Computed values

When Ru₂MgCaO₆ (space group #149) is calculated with GGA-PBEsol (remark: not the ground state), the energy of mixing ΔE_mix (reference states: CaRuO₃ and MgRuO₃, both in space group P6322) is 15.05 meV atom⁻¹, the Poisson's ratio νH in the Hill approximation is 0.311, the longitudinal sound speed in the polycrystalline material is 6.238 km/s, the polycrystalline transverse sound velocity is 3.268 km/s and the elastic-constant Debye temperature TD is 475.6 K.